{"compound": "MnWO3F2", "space_group": "#63", "method": "r2SCAN+U", "average net Bader charge per Mn atom [e]": 1.67, "average net Bader charge per W atom [e]": 3.22, "average net Bader charge per O atom [e]": -1.10, "average net Bader charge per F atom [e]": -0.80}
{"compound": "Pd5Te2", "space_group": "#12", "method": "r2SCAN", "average net Bader charge per Pd atom [e]": -0.11, "average net Bader charge per Te atom [e]": 0.28}
{"compound": "Sc4MgIr3", "space_group": "#166", "method": "r2SCAN", "average net Bader charge per Sc atom [e]": 1.55, "average net Bader charge per Mg atom [e]": 1.41, "average net Bader charge per Ir atom [e]": -2.53}
{"compound": "Zr2Co3Ni", "space_group": "#166", "method": "r2SCAN", "average net Bader charge per Zr atom [e]": 1.40, "average net Bader charge per Co atom [e]": -0.65, "average net Bader charge per Ni atom [e]": -0.87}
{"compound": "CaScO(AsO4)", "space_group": "#15", "method": "r2SCAN", "average net Bader charge per Ca atom [e]": 1.65, "average net Bader charge per Sc atom [e]": 2.13, "average net Bader charge per As atom [e]": 2.82, "average net Bader charge per O atom [e]": -1.32}
{"compound": "yttrium bismuthide", "space_group": "#194", "method": "r2SCAN+rVV10", "average net Bader charge per Y atom [e]": 1.69, "average net Bader charge per Bi atom [e]": -1.69}
{"compound": "Co2AlB2", "space_group": "#127", "method": "r2SCAN", "average net Bader charge per Co atom [e]": -0.37, "average net Bader charge per Al atom [e]": 2.18, "average net Bader charge per B atom [e]": -0.71}
{"compound": "HgCdNiF6", "space_group": "#163", "method": "r2SCAN+U", "average net Bader charge per Hg atom [e]": 1.34, "average net Bader charge per Cd atom [e]": 1.54, "average net Bader charge per Ni atom [e]": 1.50, "average net Bader charge per F atom [e]": -0.73}